First-principles data

DFT (PBE) run on NbTaCN (Pm) finished: N(E) within ~0.4 eV of E_F = 0.500 states/eV per atom
rVV10 run on Sn2S2SeTe (P1), neutral selenium antisite on the tin site (Se_Sn) (site 3 of 4), 24-atom supercell finished: N(E) within ~0.4 eV of E_F = 0.257 states/eV per atom
PBE+D3(BJ) run on TaBiS4 (P-6m2), lead-for-bismuth substitution (Pb_Bi), 1-in-4 replacement finished: N(E) within ~0.4 eV of E_F = 0.647 states/eV per atom
DFT (PBE) run on Au3Ag2Eu (P6/mmm) (remark: doubtful) finished: N(E) within ~0.4 eV of E_F = 0.897 states/eV per atom, spin polarisation near the Fermi level = 56.66 %
DFT (PBEsol) run on Mo3W2N5 (P-6m2), neutral molybdenum vacancy (V_Mo) (site 1 of 2), 40-atom supercell finished: N(E) within ~0.4 eV of E_F = 0.487 states/eV per atom
r²SCAN+rVV10 run on CdI2-type iridium ditelluride finished: N(E) within ~0.4 eV of E_F = 0.502 states/eV per atom
WC run on lanthanum tritelluride (LaTe3), selenium-for-tellurium substitution (Se_Te) (5-fold site) in a sheet, 1-in-24 replacement finished: N(E) within ~0.4 eV of E_F = 0.267 states/eV per atom
DFT (PBE) run on AlIrCu (Pmmm), nickel-for-copper substitution (Ni_Cu), 1-in-8 replacement finished: N(E) within ~0.4 eV of E_F = 0.456 states/eV per atom
DFT (PBE) run on AlGaNAs (R3m), iron-for-gallium substitution (Fe_Ga), 1-in-7 replacement finished: N(E) within ~0.4 eV of E_F = 0.184 states/eV per atom, spin polarisation near the Fermi level = -34.49 %, total magnetization of the cell = 1.251 μB, largest single-site spin moment (m_max) = 1.390 μB
DFT (PBEsol) run on rhombohedral antimony (R-3m), substitutional arsenic (As_Sb), 1-in-32 replacement (remark: doubtful) finished: N(E) within ~0.4 eV of E_F = 0.162 states/eV per atom
r²SCAN+rVV10 run on MoWN2 (P6_3/mmc), antimony-for-tungsten substitution (Sb_W), 12.5% Sb substitution finished: N(E) within ~0.4 eV of E_F = 0.391 states/eV per atom
SCAN run on CaCu5-type Cu5La, hafnium-for-lanthanum substitution (Hf_La), 25% Hf substitution finished: N(E) within ~0.4 eV of E_F = 0.558 states/eV per atom